DFT results

Calculations on a free-standing (-111) slab of monoclinic (P21/c) Hf$_{0.5}$Zr$_{0.5}$O$_{2}$ with 6 cation layers (Hf and Zr in alternate planes, bare, doped with 1 Ge for Hf per 44 Å² cell, dopants in the outermost cation layer) with LDA on r2SCAN+rVV10 geometries (remark: not checked against measurements) yield a ΔE$_{sol}$(Ge) (rutile GeO$_{2}$ in, monoclinic HfO$_{2}$ out) of 0.539 eV per Ge and a dopant-induced shift in the vacuum-level step ΔE$_{vac}$ (dopant side minus far side) of -0.18 eV.